{"formula": "lithium titanyl arsenate (LiTiO(AsO4))", "sg": "Pnma", "xc": "r²SCAN", "average on-site harmonic force constant for lithium [N/m]": 44, "average on-site harmonic force constant for titanium [N/m]": 434, "average on-site harmonic force constant for arsenic [N/m]": 795, "average on-site harmonic force constant for oxygen [N/m]": 272}
{"formula": "MoZr2O6", "sg": "P-1", "xc": "r²SCAN+U", "average on-site harmonic force constant for zirconium [N/m]": 340, "average on-site harmonic force constant for molybdenum [N/m]": 386, "average on-site harmonic force constant for oxygen [N/m]": 213}
{"formula": "CrMg2SrN4", "sg": "Pmn2_1", "xc": "r²SCAN", "average on-site harmonic force constant for strontium [N/m]": 131, "average on-site harmonic force constant for magnesium [N/m]": 156, "average on-site harmonic force constant for chromium [N/m]": 699, "average on-site harmonic force constant for nitrogen [N/m]": 253}
{"formula": "platinum(IV) fluoride (PtF4)", "sg": "P2/c", "xc": "r²SCAN+rVV10", "average on-site harmonic force constant for platinum [N/m]": 790, "average on-site harmonic force constant for fluorine [N/m]": 186}
{"formula": "ErRbO2", "sg": "R-3m", "xc": "r²SCAN", "average on-site harmonic force constant for rubidium [N/m]": 57, "average on-site harmonic force constant for erbium [N/m]": 235, "average on-site harmonic force constant for oxygen [N/m]": 133}
{"formula": "aluminum orthotantalate (AlTaO4)", "sg": "Pbcn", "xc": "r²SCAN", "average on-site harmonic force constant for aluminum [N/m]": 315, "average on-site harmonic force constant for tantalum [N/m]": 499, "average on-site harmonic force constant for oxygen [N/m]": 264}
{"formula": "InPSeS3", "sg": "P1", "xc": "r²SCAN+rVV10", "average on-site harmonic force constant for indium [N/m]": 147, "average on-site harmonic force constant for phosphorus [N/m]": 350, "average on-site harmonic force constant for selenium [N/m]": 137, "average on-site harmonic force constant for sulfur [N/m]": 154}
{"formula": "Rh2S3", "sg": "Pbcn", "xc": "r²SCAN", "average on-site harmonic force constant for rhodium [N/m]": 262, "average on-site harmonic force constant for sulfur [N/m]": 215}
{"formula": "IrZnAsO6", "sg": "P-31c", "xc": "r²SCAN", "average on-site harmonic force constant for zinc [N/m]": 81, "average on-site harmonic force constant for iridium [N/m]": 708, "average on-site harmonic force constant for arsenic [N/m]": 414, "average on-site harmonic force constant for oxygen [N/m]": 241}
{"formula": "Al2CaSi2", "sg": "P-3m1", "xc": "r²SCAN", "average on-site harmonic force constant for calcium [N/m]": 68, "average on-site harmonic force constant for aluminum [N/m]": 121, "average on-site harmonic force constant for silicon [N/m]": 145}
{"formula": "Cr4CoMgO8", "sg": "F-43m", "xc": "r²SCAN+U", "average on-site harmonic force constant for magnesium [N/m]": 198, "average on-site harmonic force constant for cobalt [N/m]": 194, "average on-site harmonic force constant for chromium [N/m]": 379, "average on-site harmonic force constant for oxygen [N/m]": 243}
{"formula": "ScYBa2S5", "sg": "Cmc2_1", "xc": "r²SCAN+rVV10", "average on-site harmonic force constant for barium [N/m]": 82, "average on-site harmonic force constant for yttrium [N/m]": 128, "average on-site harmonic force constant for scandium [N/m]": 165, "average on-site harmonic force constant for sulfur [N/m]": 98}
{"formula": "CrGeSe3", "sg": "R-3", "xc": "r²SCAN+rVV10", "average on-site harmonic force constant for chromium [N/m]": 157, "average on-site harmonic force constant for germanium [N/m]": 232, "average on-site harmonic force constant for selenium [N/m]": 126}
{"formula": "ZnPdGaO4", "sg": "C2/m", "xc": "r²SCAN", "average on-site harmonic force constant for zinc [N/m]": 145, "average on-site harmonic force constant for palladium [N/m]": 450, "average on-site harmonic force constant for gallium [N/m]": 246, "average on-site harmonic force constant for oxygen [N/m]": 201}
{"formula": "I-Cu2MoS4", "sg": "I-42m", "xc": "r²SCAN+rVV10", "average on-site harmonic force constant for copper [N/m]": 105, "average on-site harmonic force constant for molybdenum [N/m]": 483, "average on-site harmonic force constant for sulfur [N/m]": 168}
{"formula": "SrNb4O6", "sg": "P4/mmm", "xc": "r²SCAN", "average on-site harmonic force constant for strontium [N/m]": 50, "average on-site harmonic force constant for niobium [N/m]": 309, "average on-site harmonic force constant for oxygen [N/m]": 190}
{"formula": "manganese selenogallate (MnGa2Se4)", "sg": "I-4", "xc": "r²SCAN", "average on-site harmonic force constant for manganese [N/m]": 100, "average on-site harmonic force constant for gallium [N/m]": 154, "average on-site harmonic force constant for selenium [N/m]": 126}
{"formula": "Te4O9", "sg": "R-3", "xc": "r²SCAN+rVV10", "average on-site harmonic force constant for tellurium [N/m]": 466, "average on-site harmonic force constant for oxygen [N/m]": 214}
{"formula": "MnTiVSe4", "sg": "Cm", "xc": "r²SCAN", "average on-site harmonic force constant for manganese [N/m]": 66, "average on-site harmonic force constant for titanium [N/m]": 137, "average on-site harmonic force constant for vanadium [N/m]": 131, "average on-site harmonic force constant for selenium [N/m]": 122}
{"formula": "Gd3SbO7", "sg": "Cmcm", "xc": "r²SCAN", "average on-site harmonic force constant for gadolinium [N/m]": 208, "average on-site harmonic force constant for antimony [N/m]": 589, "average on-site harmonic force constant for oxygen [N/m]": 191}
{"formula": "LaBa5O6", "sg": "C2/m", "xc": "r²SCAN", "average on-site harmonic force constant for barium [N/m]": 85, "average on-site harmonic force constant for lanthanum [N/m]": 149, "average on-site harmonic force constant for oxygen [N/m]": 59}
{"formula": "Cu4FeGe2S7", "sg": "C2", "xc": "r²SCAN", "average on-site harmonic force constant for copper [N/m]": 68, "average on-site harmonic force constant for iron [N/m]": 130, "average on-site harmonic force constant for germanium [N/m]": 218, "average on-site harmonic force constant for sulfur [N/m]": 156}
{"formula": "SrRhGe3", "sg": "I4mm", "xc": "r²SCAN", "average on-site harmonic force constant for strontium [N/m]": 75, "average on-site harmonic force constant for rhodium [N/m]": 181, "average on-site harmonic force constant for germanium [N/m]": 102}
{"formula": "L21 TiCo2Si", "xc": "r²SCAN", "average on-site harmonic force constant for cobalt [N/m]": 160, "average on-site harmonic force constant for titanium [N/m]": 234, "average on-site harmonic force constant for silicon [N/m]": 168}